SG4 run on BiSc3S2Te4 (R3m) (remark: doubtful: it includes the strain energy of another functional's geometry) finished: ΔH_f = -1.02 eV atom⁻¹
r2SCAN run on LuTi2Ga4 (I4/mmm) finished: ΔH_f = -0.59 eV atom⁻¹
r2SCAN run on orthorhombic ordered FrAuSe₀.₂₅S₀.₇₅ (Imm2, No. 44) finished: ΔH_f = -0.87 eV atom⁻¹
vdW-DF3-opt1 run on SrRu2GeAs (I4mm) finished: ΔH_f = -0.59 eV atom⁻¹
rev-vdW-DF2 run on SrCa3Rh6Mg2 (R3m) (remark: doubtful: it includes the strain energy of another functional's geometry) finished: ΔH_f = -0.38 eV atom⁻¹
MS1 run on orthorhombic SrZn₂O₃ (Immm, No. 71) finished: ΔH_f = -1.87 eV atom⁻¹
PBEsol run on rhombohedral GaIn₆Sb₂As₅ (R3m, No. 160) finished: ΔH_f = -0.13 eV atom⁻¹
PET-OMAD-S (machine-learned potential) run on trigonal HgZn₅S₃Te₃ (P3m1, No. 156) finished: ΔH_f = -0.45 eV atom⁻¹
HSE06 run on AlInGa2P3As (Cm) finished: ΔH_f = -0.50 eV atom⁻¹
r2SCAN run on tetragonal Rh₂AgGe (P4/mmm, No. 123) finished: ΔH_f = -0.07 eV atom⁻¹
r2SCAN+SOC run on monoclinic InScY₄Sb₆ (Cm, No. 8) finished: ΔH_f = -0.89 eV atom⁻¹
optPBE-vdW run on orthorhombic Mg₂In (Immm, No. 71) finished: ΔH_f = -0.07 eV atom⁻¹
r2SCAN run on monoclinic Sn₂Bi₂Te₅ (Cm, No. 8) finished: ΔH_f = -0.22 eV atom⁻¹
HSE06 run on rhombohedral CsCaN₃O₆ (R3, No. 146) finished: ΔH_f = -1.01 eV atom⁻¹
HSE06 run on hexagonal Ni₂Si₃ (P6₃/mmc, No. 194) finished: ΔH_f = -0.41 eV atom⁻¹
PBEsol run on tetragonal WTaNbRu₃ (P4mm, No. 99) finished: ΔH_f = -0.09 eV atom⁻¹